Calculated properties

1. Nb substituting for Rh at the Σ3 (111)[1-10] symmetric tilt grain boundary in CsCl-type RhAl, substituting on the most compressed Rh site, one solute atom per 0.61 nm²: r2SCAN (remark: not checked against measurements) ΔE_seg from a substitutional site in bulk RhAl (negative = attractive) -0.68 eV